Computed values

1. LaI2Cl (space group Cmcm): r²SCAN+rVV10 m*_DOS,h 4.1 mₑ, NV (300 K) 2.1e+20 cm^-3, energy spacing of the two uppermost valence bands 0.04 eV